DFT results

Formula  Symmetry  Case  Method  Result
AlO  Imm2, no. 44  biaxially strained by -1% in the (010) plane  PET-OMAD-S+D3(BJ) (machine-learned potential)  cell volume per atom 14 A^3/atom
Cs3RbOI2  Immm  +2% biaxial strain in the (001) plane, other dimensions held  HSE  calculated E_g^dir 2.024 eV; E(ε) − E(0) 2.648 meV/atom; direction-averaged in-plane stress σ_ip (positive for tension) 0.444 GPa
MoCu3  Fm-3m, no. 225  -  r²SCAN  ΔE_f 0.4 eV/atom
ZnIn2SnO6  R3, no. 146  -  r²SCAN  hole effective mass m_h* harmonically averaged over directions 2.027 m_0; median optical transition energy E_med 8.721 eV